Al3Ni2CoZr3, (10-10) thin film, around 12 Å in thickness, indices relative to the ordered structure's axes, outermost Ni exchanged for Pt; TASK; density of states within about 0.2 eV of the Fermi energy 0.648 states/eV per atom
PtZr2Si2Ge, (100) thin film, around 8 Å in thickness, indices relative to the ordered structure's axes, outermost Ge exchanged for Sn; r2SCAN meta-GGA; density of states within about 0.2 eV of the Fermi energy 0.493 states/eV per atom
cubic Zn2HfSc in Fm-3m, (110) surface, 4.6-Å-thick slab; HSE06 hybrid DFT; density of states within about 0.2 eV of the Fermi energy 0.644 states/eV per atom
Ti4C3O in R-3m; DFT-LDA; density of states within about 0.2 eV of the Fermi energy 0.378 states/eV per atom
ScAg2Zn in Cmcm, (001) surface, 9.2 Å film; r2SCAN meta-GGA; density of states within about 0.2 eV of the Fermi energy 0.706 states/eV per atom
tetragonal SnCu2Sc2 in P4/mbm; TM; density of states within about 0.2 eV of the Fermi energy 0.472 states/eV per atom
ZrTe2 in R-3m, sheet, 4 layers; DFT-LDA; density of states within about 0.2 eV of the Fermi energy 0.303 states/eV per atom
Ag4Au, (10-11) thin film, film thickness ~10 Å, {733}-oriented with respect to the parent cubic axes, Cu in place of the outermost Ag; WC; density of states within about 0.2 eV of the Fermi energy 0.248 states/eV per atom